DFT results

## SiMeCl3 adsorbed on bare monoclinic HfO2(-111), coverage 0.76 per nm², intact
r²SCAN+rVV10 results
remark: at best metastable, as a reacted form is lower in r2SCAN+rVV10
shortest Cl-Hf bond length between adsorbate and surface: 2.64 Å
shortest Si-O bond length between adsorbate and surface: 1.71 Å
largest Si-Cl bond length change upon adsorption: 0.205 Å
largest Si-C bond length change upon adsorption: 0.028 Å
largest C-H bond length change upon adsorption: 0.002 Å